Computed values

LDA predicts that NbSi2C3 (P63mc) has a DOS within ~0.4 eV of EF of 0.326 states/eV per atom. PBEsol predicts that V2Ni4Al3Ga3 (I4/mmm) has a DOS within ~0.4 eV of EF of 0.522 states/eV per atom. r2SCAN+D3(BJ) predicts that Cd2RuZn3 (R-3m) has a DOS within ~0.4 eV of EF of 0.359 states/eV per atom. HSE06 gives Al4N2PAs (Pmm2) a DOS within ~0.4 eV of EF of 0.072 states/eV per atom and a highest Gamma-point phonon wavenumber of the calculated cell of 615.7 cm-1. r2SCAN predicts that FeCu3Si6N6 (P-31m) has a DOS within ~0.4 eV of EF of 0.710 states/eV per atom. PBEsol predicts that LiNi2AsP (Cmcm) has a DOS within ~0.4 eV of EF of 0.530 states/eV per atom, a modulus of rigidity (Hill average) of 30.56 GPa, a polycrystalline Young's modulus (Hill) of 83.90 GPa, a highest Gamma-point phonon wavenumber of the calculated cell of 396.7 cm-1, an energy of mixing ΔE_mix (reference states: LiNi2P2 and LiNi2As2, both in space group I4/mmm) of 8.027 meV per atom and an isotropic Poisson ratio (VRH) of 0.372. r2SCAN+SOC gives strontium disilicide (P63/mmc) a DOS within ~0.4 eV of EF of 0.264 states/eV per atom. vdW-DF predicts that CrMo2Pt6Zn3 (Cmmm) (remark: not the ground state) has a DOS within ~0.4 eV of EF of 0.554 states/eV per atom, a spin polarisation of the electronic states near the Fermi level of 30.23 % and a max. atomic spin moment ms of 2.857 Bohr magnetons. MS2 gives Nb3Fe2Pd (P4/mmm) a DOS within ~0.4 eV of EF of 0.865 states/eV per atom, a spin polarisation of the electronic states near the Fermi level of 32.27 % and a max. atomic spin moment ms of 1.394 Bohr magnetons. vdW-DF-C09 gives La4RuIrAg2 (Pm) a DOS within ~0.4 eV of EF of 0.678 states/eV per atom and an energy of mixing ΔE_mix (reference states: La2IrAg and La2RuAg, both in space group P21/m) of -1.707 meV per atom. HSE06+D3(BJ) gives HfZrTiTe6 (R3) a DOS within ~0.4 eV of EF of 0.264 states/eV per atom. r2SCAN gives MoAlSb (I4mm) a DOS within ~0.4 eV of EF of 0.130 states/eV per atom. PBEsol gives LaFeSi2 (C2/m) a DOS within ~0.4 eV of EF of 0.774 states/eV per atom. HSE06 gives Ni2PdCu3P6 (R-3) a DOS within ~0.4 eV of EF of 0.237 states/eV per atom, a highest Gamma-point phonon wavenumber of the calculated cell of 363.6 cm-1 and an energy of mixing ΔE_mix (reference states: NiCuP2 and PdCuP2, both in space group P-3m1) of 4.558 meV per atom. HSE06 predicts that Au10ZnAg (C2/m) has a DOS within ~0.4 eV of EF of 0.236 states/eV per atom and an energy of mixing ΔE_mix (reference states: Au5Ag and Au5Zn, both in space group Cmmm) of -1.687 meV per atom. BLYP predicts that Ba2SrPd6Sn3 (C2/m) has a DOS within ~0.4 eV of EF of 0.595 states/eV per atom. PBEsol predicts that Zr2Cu4Si3Ge (Amm2) (remark: doubtful: it relaxed to a cell whose proportions differ from the given one's by over 8%) has a DOS within ~0.4 eV of EF of 0.265 states/eV per atom, a modulus of rigidity (Hill average) of 68.02 GPa, a polycrystalline Young's modulus (Hill) of 177.7 GPa, a highest Gamma-point phonon wavenumber of the calculated cell of 525.7 cm-1, an energy of mixing ΔE_mix (reference states: ZrCu2Si2 and ZrCu2Ge2, both in space group I4/mmm) of 2.307 meV per atom and an isotropic Poisson ratio (VRH) of 0.306. PBEsol predicts that In6AsP2Sb3 (C2/m) has a DOS within ~0.4 eV of EF of 0.463 states/eV per atom. HSE06+D3(BJ) predicts that ZrTa3Si2Ge2Te4 (Fmm2) has a DOS within ~0.4 eV of EF of 0.324 states/eV per atom and an energy of mixing ΔE_mix (reference states: ZrTa3Si4Te4 and ZrTa3Ge4Te4, both in space group I4mm) of 4.528 meV per atom. optB86b-vdW gives Sc2Ge2Te7 (C2/m) a DOS within ~0.4 eV of EF of 0.499 states/eV per atom. LDA gives In2AlBSb4 (P-42m) a DOS within ~0.4 eV of EF of 0.093 states/eV per atom. PBEsol gives Gd3Pd5RhIn3 (Imm2) a DOS within ~0.4 eV of EF of 0.609 states/eV per atom, a spin polarisation of the electronic states near the Fermi level of -2.83 %, a modulus of rigidity (Hill average) of 29.56 GPa, a polycrystalline Young's modulus (Hill) of 81.92 GPa, a highest Gamma-point phonon wavenumber of the calculated cell of 152.7 cm-1 and a max. atomic spin moment ms of 6.999 Bohr magnetons. HSE06 predicts that SrCa2In3Bi6 (C2/m) has a DOS within ~0.4 eV of EF of 0.393 states/eV per atom and an energy of mixing ΔE_mix (reference states: SrInBi2 and CaInBi2, both in space group P4/mmm) of 0.487 meV per atom. vdW-DF-cx predicts that Al3GaN2P2 (Cmm2) has a DOS within ~0.4 eV of EF of 0.140 states/eV per atom. AM05 gives V3Zn6Al2Ga (C2/m) a DOS within ~0.4 eV of EF of 0.424 states/eV per atom. HSE06 predicts that TiMoN (P4/nmm) has a DOS within ~0.4 eV of EF of 0.411 states/eV per atom. BLYP predicts that Nb10PbSi (C2/m) has a DOS within ~0.4 eV of EF of 0.929 states/eV per atom. WC gives 9R-barium ruthenate (R-3m) (-0.8% uniaxial strain parallel to [0001]) a DOS within ~0.4 eV of EF of 0.602 states/eV per atom. revTPSS predicts that Sc2RuIr (P4/mmm) has a DOS within ~0.4 eV of EF of 0.517 states/eV per atom. MN15-L predicts that TaNbB4 (Pmmm) ((1+1) SL) has a DOS within ~0.4 eV of EF of 0.316 states/eV per atom. LAK predicts that V3CrW2 (Amm2) has a DOS within ~0.4 eV of EF of 0.925 states/eV per atom. r2SCAN gives VMo3 (Fm-3m) a DOS within ~0.4 eV of EF of 0.524 states/eV per atom, a modulus of rigidity (Hill average) of 107.7 GPa, a polycrystalline Young's modulus (Hill) of 283.6 GPa, a highest Gamma-point phonon wavenumber of the calculated cell of 281.5 cm-1, an enthalpy of mixing ΔH_mix with respect to pure Im-3m molybdenum and Im-3m vanadium of -103.0 meV per atom and an isotropic Poisson ratio (VRH) of 0.316.